Calculated properties

Crystal; Symmetry; Case; Functional; Average volume per atom [Å³ per atom]
CuScSiO4; I212121; at 3 GPa; MACE-MPA-0 (machine-learned potential); 11.8
trigonal Mg₂AsI; P3m1; -; PET-OMat-S (machine-learned potential); 27.3